Simulation summary

Formula & Space group & Case & Functional & Remark & Result \\
\hline
NdZnGa$_{3}$ intermetallic & I4mm & (1 1 2) slab & PET-MAD, on structures that it relaxed and DFT didn't & on the Zn side of (112), next to Ga, Nd and Zn & barrier to splitting gaseous H2 by a learned potential, which relaxed the structures 0.55 eV; barrier to splitting adsorbed H2 by a learned potential, which relaxed the structures 0.64 eV; transition-state energy for splitting H2 by a learned potential, which relaxed the structures 0.55 eV; energy of H2's fragments side by side by a learned potential, which relaxed the structures -0.04 eV \\
barium zinc oxide Ba$_{4}$ZnO & Cmcm & (1 0 0) slab & PET-MAD, on structures that it relaxed and DFT didn't & on (100), next to Ba & barrier to splitting gaseous H2 by a learned potential, which relaxed the structures 0.14 eV; transition-state energy for splitting H2 by a learned potential, which relaxed the structures 0.14 eV \\
manganese nickel antimonide Mn$_{3}$Ni$_{12}$Sb & P4/mmm & (0 0 1) slab & PET-MAD, on structures that it relaxed and DFT didn't & on (001), with the saddle 0.03 eV below the gas & barrier to splitting gaseous H2 by a learned potential, which relaxed the structures 0.00 eV \\
platinum silicide PtSi$_{2}$ & Pnnm & (1 0 1) slab & PET-MAD, on structures that it relaxed and DFT didn't & on (101), next to Pt & barrier to splitting gaseous H2 by a learned potential, which relaxed the structures 0.48 eV; transition-state energy for splitting H2 by a learned potential, which relaxed the structures 0.48 eV \\
hafnium niobium carbide HfNbC$_{2}$ & R$\bar{3}$m & (10$\bar{1}$4) slab & PET-MAD, on structures that it relaxed and DFT didn't & on (10−14), next to C and Hf & barrier to splitting gaseous H2 by a learned potential, which relaxed the structures 0.62 eV; transition-state energy for splitting H2 by a learned potential, which relaxed the structures 0.62 eV; energy of H2's fragments side by side by a learned potential, which relaxed the structures 0.39 eV \\
thallium molybdenum selenide Tl$_{3}$Mo$_{15}$Se$_{19}$ & P2$_{1}$/m & (0 0 1) slab & PET-MAD, on structures that it relaxed and DFT didn't & on (001), next to Mo and Se & barrier to splitting gaseous H2 by a learned potential, which relaxed the structures 0.25 eV; barrier to splitting adsorbed H2 by a learned potential, which relaxed the structures 0.46 eV; transition-state energy for splitting H2 by a learned potential, which relaxed the structures 0.25 eV; energy of H2's fragments side by side by a learned potential, which relaxed the structures 0.25 eV \\
orthorhombic FeLuO$_{3}$ & Pnma & (1 2 1) slab & PET-MAD, on structures that it relaxed and DFT didn't & on (121), with the saddle 0.12 eV below the gas & barrier to splitting gaseous H2 by a learned potential, which relaxed the structures 0.00 eV \\